Computed values

Within DFT (r2SCAN), an In atom (bonded to 5 O; to 6 O without the defect; 2.37 Å from the defect) at an O vacancy (charge +2; the missing O was bonded to 1 In, 1 Ga and 2 Zn; nearest metals In at 2.4 Å, Zn at 2.4 Å, Ga at 2.6 Å, Zn at 3.0 Å and Zn at 3.2 Å) in amorphous InGaZnO₄ quenched at 270 K/ps (remark: not checked against measurements; a learned potential made the glass; without the cell's charged background, about 0.2 eV higher per unit of positive charge; with the core hole its sign may differ) is found to have an initial-state In 1s binding-energy shift (relative to its element's mean in the defect-free film) of -0.53 eV and an initial-state In 1s binding-energy shift (relative to the same atom without the defect) of 0.40 eV.